Simulation summary

Within r2SCAN, BaY2O4 in Pnma (at 300 K) is found to have a median velocity of phonons carrying heat along the worst-conducting direction of 2.4 km s⁻¹ and a median lifetime of phonons carrying heat along the worst-conducting direction of 23 ps.
Sr2CuO2Br2 in I4/mmm (at 600 K) was studied in r²SCAN+rVV10, where its frequency at which the normalised accumulated lattice thermal conductivity for 100 nm crystallites reaches 50% equals 76 cm-1 and its frequency at which the normalised accumulated lattice thermal conductivity for 100 nm crystallites reaches 90% equals 255 cm-1.
Within r2SCAN, CuAu-ordered CuInS2 in P-4m2 is found to have a Cu c-axis RMS displacement at 298 K of 0.137 Å, an rms displacement of Cu perpendicular to c at 298 K of 0.130 Å, an In c-axis RMS displacement at 298 K of 0.105 Å, an rms displacement of In perpendicular to c at 298 K of 0.102 Å, a S c-axis RMS displacement at 298 K of 0.097 Å and an rms displacement of S perpendicular to c at 298 K of 0.101 Å.
monoclinic Ho$_2$HgO$_4$ in C2/m, monoclinic (temp. 300 K) was studied in r2SCAN, where its intragrain lattice thermal conductivity along a for a grain size of 100 nm equals 3.6 W/m·K, its κ$_L$ along b in a single 100 nm grain equals 3.3 W/m·K and its phonon thermal conductivity in the c direction inside one 100 nm grain equals 3.3 W/m·K.
Within r2SCAN, wurtzite BAs in P63mc (at 600 K) is found to have an intragrain lattice thermal conductivity along a for a grain size of 100 nm of 86 W/m·K, a κ$_L$ along b in a single 100 nm grain of 86 W/m·K and a phonon thermal conductivity in the c direction inside one 100 nm grain of 77 W/m·K.
trigonal Ag$_2$Sc$_2$HfS$_6$ in P$\bar{3}$1m, trigonal was studied in r2SCAN, where its static dielectric constant ε$_0$ equals 23.1.
orthorhombic CaV$_2$O$_4$ in Fddd, orthorhombic was studied in r²SCAN+U, where its root-mean-square displacement of Ca along one axis at 298 K equals 0.082 Å, its root-mean-square displacement of V along one axis at 298 K equals 0.069 Å and its root-mean-square displacement of O along one axis at 298 K equals 0.081 Å.
Within r²SCAN+rVV10, monoclinic Ge$_2$SiAs$_3$ in C2/m, monoclinic is found to have a F$_{vib}$ including zero-point energy at 50 K of 37 meV per atom, a F$_{vib}$ including zero-point energy at 100 K of 34 meV per atom, a F$_{vib}$ including zero-point energy at 200 K of 17 meV per atom, a F$_{vib}$ including zero-point energy at 298 K of -11 meV per atom, a F$_{vib}$ including zero-point energy at 600 K of -136 meV per atom and a F$_{vib}$ including zero-point energy at 1000 K of -361 meV per atom.
monoclinic Sr$_6$Sc$_2$Al$_4$O$_{15}$ in C2, monoclinic (temp. 300 K) was studied in r2SCAN, where its lattice contribution to the thermal conductivity equals 2.1 W/m·K, its lattice thermal conductivity without isotope scattering equals 2.1 W/m·K, its lattice thermal conductivity including grain-boundary scattering (100 nm grains) equals 1.7 W/m·K, its phonon thermal diffusivity equals 0.89 mm²/s, its volumetric specific heat at constant volume equals 2.35 MJ/(m³ K) and its mode-heat-capacity-weighted average anharmonic linewidth as a percentage of frequency equals 3.5.
monoclinic Ba$_2$ZnSbN in P2$_1$/m, monoclinic was studied in HSE06 + SOC, where its S (undoped, 600 K) equals 410 μV K⁻¹ and its S (undoped, 900 K) equals 284 μV K⁻¹.
fluor-topaz (Al$_2$SiO$_4$F$_2$) was studied in r2SCAN, where its dimensionless Fröhlich coupling strength for electrons equals 1.88, its electron polaron stabilization energy equals 191 meV, its electron effective mass including polaronic renormalisation equals 0.66 m_e, its valence-band Fröhlich constant equals 4.91, its h⁺ polaron binding energy equals 526 meV and its average longitudinal optical (LO) phonon energy equals 99 meV.
Within PBEsol + SOC, cubic RhPtZn$_2$ in Fm$\bar{3}$m, cubic is found to have a superconducting transition temperature for μ* = 0.10 of 0.00 K and a superconducting transition temperature for μ* = 0.16 of 0.00 K.
Within r2SCAN, orthorhombic Cu$_3$Si in Pmmn, orthorhombic is found to have a ħω_p of 7.2 eV, an RMS Fermi speed of 0.96 ×10⁶ m/s, a logarithmic average phonon frequency ω$_{log}$ of 19 meV, a root-mean-square phonon energy ħω_2 weighted by electron–phonon coupling of 24 meV, a product λ⟨ω²⟩ of electron-phonon coupling strength and mean-square phonon energy of 150 meV² and a phonon energy at which the cumulative electron-phonon coupling λ(ω) reaches half its total of 20 meV.
Within r²SCAN + SOC, electrons in Sr2P4O12·6H2O in P-1 is found to have a Seebeck coefficient at 300 K and a carrier concentration of 1e+18 cm⁻³ of -408 μV K⁻¹, a Seebeck coefficient at 300 K and a carrier concentration of 1e+19 cm⁻³ of -217 μV K⁻¹ and a Seebeck coefficient at 300 K and a carrier concentration of 1e+20 cm⁻³ of -70 μV K⁻¹.
Conduction-band electrons in rhombohedral Y$_3$AlO$_6$ in R$\bar{3}$, rhombohedral was studied in HSE06 + SOC, where its maximum power factor divided by relaxation time at 300 K equals 27 ×10¹⁰ W/(m K² s), its maximum power factor divided by relaxation time at 600 K equals 42 ×10¹⁰ W/(m K² s) and its maximum power factor divided by relaxation time at 900 K equals 47 ×10¹⁰ W/(m K² s).
Ca2SnTe3 in Immm was studied in r²SCAN+rVV10, where its specific isochoric heat capacity c$_v$ at T = 298 K equals 0.250 J/(g K).